Computed values

An O atom (in GeH3O3; bonded to 2 O) of the adsorbed product of the step O-GeH3* + O3 → O-GeH2(OOOH)* (earlier: Ge2H6 binds at O-H and loses GeH3 as GeH4; GeH3 = germyl) on α-cristobalite SiO2(101) with 4.9 single silanols per nm² (coverage 0.61 per nm²) was studied in r2SCAN ΔSCF on r2SCAN+rVV10 geometries (remark: its lab check passed, but had no case like this; the product may have lower forms; less sure, as electrons probably drifted into a level that the hole pulls down), where its core-level O 1s binding energy (from the vacuum level of the adsorbate-free surface, calibrated to one measured line) equals 540.99 eV, its core-level O 1s binding-energy shift (relative to the substrate's own line) equals 3.02 eV and its final-state (screening) part of the O 1s shift (relative to the substrate's own line) equals -0.07 eV.
An O atom (bonded to S; accepting an H bond from O) of intact adsorbed SO2 on amorphous HfO2 with 6.7 OH groups/nm² (coverage 0.84 per nm²) was studied in HSE06 ΔSCF on r2SCAN+rVV10 geometries (remark: its lab check passed, but had no case like this; one small patch, and a learned potential made the glass), where its core-level O 1s binding energy (from the vacuum level of the adsorbate-free surface, calibrated to one measured line) equals 535.61 eV and its core-level O 1s binding-energy shift (relative to the substrate's own line) equals 1.26 eV.